{"formula": "a-InGaZnO4 (cooling rate 270 K/ps)", "case": "O atom (bonded to 3 In and 1 Zn; 3.49 Å from the defect) at an O vacancy (charge 0; the missing O was bonded to 2 In and 2 Zn; nearest metals Zn at 1.5 Å, Zn at 1.9 Å, In at 1.9 Å, In at 2.4 Å and Ga at 3.5 Å)", "xc": "LAK on r²SCAN geometries", "remark": "such values missed their lab check; a learned potential made the glass", "¹⁷O QCC (C_Q) [MHz]": 2.99}